DFT results

ScGaN2 in P-3m1 / DFT-LDA (remark: doubtful: it includes the strain energy of another functional's geometry) / E_f: -1.36 eV per atom
Pb2HfTiO6 in P4/mmm, started as Pmmm / MACE-MPA-0 (machine-learned potential) / E_f: -2.56 eV per atom
CHfSiO6 in P1 / PBE0@PBE / calculated E_g: 7.51 eV
HfTi4N5 in R-3m / DFT (r2SCAN) / volume per atom: 9.9 A^3/atom